Calculations on the (101) face of Hf3Mn2Pd (space group P4/mmm, #123) (9.0 Å film) with AM05 yield a work function of 2.99 eV. Calculations on the (100) face of CaYZn4 (space group Immm, #71) (6.6 Å film) with EV93 yield a work function of 2.89 eV.